Crystal; Symmetry; System; Method; Remark; Result
VIr8; -; (110) thin film, slab thickness ca. 11 Å, Miller indices {100} in the underlying cubic lattice, Cu substitution at the outermost Ir positions; HSE06; -; theoretical band gap 0.00 eV
La6Co2N; C2/m; (110) slab, 3.7 Å thick film; HSE06; -; theoretical band gap 0.00 eV
BaPt2P2; I4/mmm; neutral P interstitial, 25-atom cell, from the pure elements; AM05; doubtful: it includes the strain energy of another functional's geometry; energy of formation 1.11 eV
La2Yb2Se5S; Cm; -; r2SCAN; -; elastic Debye temperature θD 238.8 K
K2MgCl2I2; I4/mmm; S incorporated on the Cl sublattice (S_Cl), 1-in-10 replacement; HSE06; -; substitutional energy 2.74 eV
Ti3Pd5; P4/mmm; Ta incorporated on the Ti sublattice (Ta_Ti) (next to 9 Pd and 5 Ti), 1-in-12 replacement; r2SCAN; -; density of electronic states g(E) within roughly 0.4 eV on either side of the Fermi level 0.707 states/eV per atom
V9Se8; P1; Bi substituting for Se (site 2 of 8), 1 in 16; PBEsol; -; density of electronic states g(E) within roughly 0.4 eV on either side of the Fermi level 0.657 states/eV per atom
MgHfZn; P4/nmm; (100) surface, 4.8 Å film; r2SCAN+SOC; -; density of electronic states g(E) within roughly 0.2 eV on either side of the Fermi level 0.290 states/eV per atom